Computed values

VZrHfN3 (space group P-3m1, trigonal) / PBE / density: 9.194 g/cm³ / mean distance to the nearest neighbour: 2.201 Å / lattice constant a: 3.167 Å / lattice constant c: 15.08 Å / mean distance from the V site to its 6 nearest neighbours: 2.143 Å